Calculated properties

DD-PBE0 on HSE06 geometries predicts that Ir on Zr's site in monoclinic ZrO2 (P21/c) (charge +2, spin 3/2, about C1 symmetry) has a total spin population on the Ir atoms of 1.61 electrons, a total spin population on the O atoms of 1.37 electrons and a total spin population on the Zr atoms of 0.03 electrons.